DFT results

compound & symmetry & case & functional & estimated 5d level depth (E_C − E_5d) of divalent europium [eV] \\
\hline
K8OBr6 & Fm-3m & site: K1 & r2SCAN+U ΔSCF estimate & 0.32 \\
CsBaBr3 & Pnma & - & r2SCAN+U, at the ground state's structure & 0.84 \\
Ca2PN3 & Cmce & - & r2SCAN+U, at the ground state's structure & 0.31 \\
KSrP & Pnma & - & r2SCAN+U, at the ground state's structure & 0.02 \\
KBa4B3N6 & R-3m & site: Ba2 & r2SCAN+U ΔSCF estimate & 0.32 \\
Sr2PO3N & C2/m & - & r2SCAN+U, at the ground state's structure & 1.22 \\
Sr2BeBr6 & C2 & - & r2SCAN+U, at the ground state's structure & 1.39 \\
NaBaThF7 & P21/m & - & r2SCAN+U, at the ground state's structure & 0.24 \\